CNC(CH3)NC/Rh(111) adsorption system by optB88-vdW//rev-vdW-DF2 (remark: the same calculation in rev-vdW-DF2 missed its lab check) => ΔE_form with CH4, NH3 and H2 gases as the energy reference 4.63 eV